At the GGA-PBEsol level, the (100) face of CaNiZnP2 [I-4m2, no. 119] (film 3.9 angstroms in thickness) shows a density of states within about 0.2 eV of the Fermi energy of 0.695 states/eV per atom. At the r²SCAN level, Ag at the Ni position (Ag_Ni) in Hf2PtNiGe2 [P-4m2, no. 115] (1 in every 4 substituted) (remark: doubtful: it includes the strain energy of another functional's geometry) shows a substitution energy of 2.58 eV. At the HSE06@PBE level, a sheet of InGaSe2 [P-3m1] (2 layers) shows a valence band maximum below the vacuum level of 5.87 eV. At the revPBE+D3(BJ) level, BaSrSi2N4 [Cmc21] (remark: doubtful: it includes the strain energy of another functional's geometry) shows an alloy formation enthalpy from the Cmce parent compounds BaSiN2 and SrSiN2 of 13.15 meV atom⁻¹.